First-principles data

r²SCAN predicts that tetragonal Ti2NbCu2Zn5 [P4/mbm] has a shortest Ti–Cu bond length of 2.43 Å, a shortest Cu–Zn bond length of 2.45 Å, a NN Zn–Zn separation of 2.50 Å and a shortest Nb–Zn bond length of 2.74 Å.

r²SCAN+rVV10 predicts that ThBrCl3 [Cmcm] has a shortest Th–Br bond length of 2.73 Å and a shortest Th–Cl bond length of 2.77 Å.

r²SCAN gives tetragonal Y2FePt3Ge4 [P-4m2] a shortest Pt–Ge bond length of 2.45 Å, a shortest Fe–Ge bond length of 2.50 Å and a shortest Y–Ge bond length of 3.15 Å.

r²SCAN gives hexagonal Y3N2S [P63/mmc] a shortest Y–N bond length of 2.39 Å and a shortest Y–S bond length of 2.80 Å.

r²SCAN+rVV10 predicts that orthorhombic KTlAsSe3 [Pmmn] has a shortest As–Se bond length of 2.34 Å, a shortest Tl–Se bond length of 3.27 Å and a shortest K–Se bond length of 3.35 Å.

r²SCAN predicts that tetragonal Ti5Si2Sb [I4/mcm] has a NN Si–Si separation of 2.45 Å, a shortest Ti–Si bond length of 2.56 Å and a shortest Ti–Sb bond length of 2.79 Å.

r²SCAN predicts that Sc6CAs2 [P21/c] has a shortest Sc–C bond length of 2.25 Å and a shortest Sc–As bond length of 2.71 Å.

r²SCAN gives monoclinic La6C2O3N [C2/m] a shortest La–N bond length of 2.62 Å, a shortest La–C bond length of 2.63 Å and a shortest La–O bond length of 2.64 Å.

r²SCAN+rVV10 predicts that monoclinic BaWS4 [P21/c] has a shortest W–S bond length of 2.18 Å and a shortest Ba–S bond length of 3.15 Å.

r²SCAN+rVV10 gives hexagonal BaAuSb [P-6m2] a shortest Au–Sb bond length of 2.74 Å and a shortest Ba–Au bond length of 3.62 Å.

r²SCAN predicts that monoclinic Ce2TaS6 [P21/c] has a shortest Ta–S bond length of 2.43 Å and a shortest Ce–S bond length of 2.76 Å.

r²SCAN+U gives monoclinic Ag3Co2Cl8 [C2/m] a shortest Co–Cl bond length of 2.27 Å and a shortest Ag–Cl bond length of 2.53 Å.

r²SCAN predicts that tetragonal Sr2Ni3PtGe4 [P-4m2] has a shortest Ni–Ge bond length of 2.42 Å, a shortest Pt–Ge bond length of 2.49 Å and a shortest Sr–Ge bond length of 3.23 Å.

r²SCAN+rVV10 predicts that monoclinic P2Se [Pm] has a NN P–P separation of 2.22 Å and a shortest P–Se bond length of 2.30 Å.

r²SCAN predicts that orthorhombic ordered Zr1.5Ti0.5As [Immm] has a shortest Zr–Ti bond length of 2.74 Å, a shortest Ti–As bond length of 2.77 Å and a shortest Zr–As bond length of 2.81 Å.

r²SCAN gives tetragonal Au5Zn [P4/mmm] a shortest Au–Zn bond length of 2.72 Å and a NN Au–Au separation of 2.91 Å.

r²SCAN predicts that Y4RhPt3 [Pmm2] has a shortest Y–Rh bond length of 2.81 Å, a NN Pt–Pt separation of 2.85 Å, a shortest Rh–Pt bond length of 2.86 Å and a shortest Y–Pt bond length of 2.91 Å.

r²SCAN gives tetragonal RbBa4F10 [I4/mmm] a shortest Ba–F bond length of 2.67 Å and a shortest Rb–F bond length of 2.86 Å.

r²SCAN gives trigonal Ba3LaBi2O9 [P-3m1] a shortest Bi–O bond length of 2.09 Å, a shortest La–O bond length of 2.33 Å and a shortest Ba–O bond length of 3.05 Å.

r²SCAN gives tetragonal La5Co2Sb [I4/mcm] a shortest La–Co bond length of 2.91 Å and a shortest La–Sb bond length of 3.47 Å.

r²SCAN+rVV10 gives cubic AgAl5Te8 [F-43m] a shortest Ag–Te bond length of 2.69 Å and a shortest Al–Te bond length of 2.69 Å.

r²SCAN+U predicts that Ca3CeMn4O12 [Pm] has a shortest Mn–O bond length of 1.91 Å, a shortest Ce–O bond length of 2.28 Å and a shortest Ca–O bond length of 2.31 Å.

r²SCAN predicts that hexagonal Sr5In5Sn [P-6m2] has a NN In–In separation of 2.93 Å, a shortest Sr–In bond length of 3.25 Å and a shortest Sr–Sn bond length of 3.51 Å.

r²SCAN gives orthorhombic BaInF5 [P212121] a shortest In–F bond length of 2.09 Å and a shortest Ba–F bond length of 2.64 Å.

r²SCAN gives hexagonal Ti2Mn3Ru [P63/mmc] a NN Mn–Mn separation of 2.36 Å, a shortest Mn–Ru bond length of 2.51 Å and a shortest Ti–Mn bond length of 2.86 Å.

r²SCAN+U predicts that triclinic Bi17W3O34 [P1] has a shortest W–O bond length of 1.76 Å and a shortest Bi–O bond length of 2.07 Å.

r²SCAN+rVV10 gives orthorhombic RaPoI [Immm] a NN Po–Po separation of 2.99 Å and a shortest Ra–I bond length of 3.58 Å.

r²SCAN+rVV10 gives triclinic C10H10AgN3O5 [P-1] a shortest O–H bond length of 0.99 Å, a shortest C–H bond length of 1.08 Å, a shortest O–N bond length of 1.23 Å, a shortest C–N bond length of 1.34 Å, a shortest C–O bond length of 1.34 Å and a shortest Ag–N bond length of 2.13 Å.

r²SCAN+rVV10 predicts that C5H5N3OS [P21/c] has a shortest H–O bond length of 1.02 Å, a shortest H–N bond length of 1.03 Å, a shortest C–H bond length of 1.09 Å, a shortest C–N bond length of 1.16 Å, a shortest C–O bond length of 1.31 Å and a NN C–C separation of 1.39 Å.

r²SCAN gives orthorhombic ScZr3Co2 [Pmc21] a shortest Zr–Co bond length of 2.53 Å and a shortest Sc–Co bond length of 2.72 Å.

r²SCAN predicts that orthorhombic Ba3Sr3AuZn2 [Imm2] has a shortest Sr–Zn bond length of 3.33 Å, a shortest Sr–Au bond length of 3.40 Å and a shortest Ba–Au bond length of 3.47 Å.

r²SCAN gives triclinic KNiPaS4 [P-1] a shortest Ni–S bond length of 2.22 Å, a shortest Pa–S bond length of 2.60 Å and a shortest K–S bond length of 3.09 Å.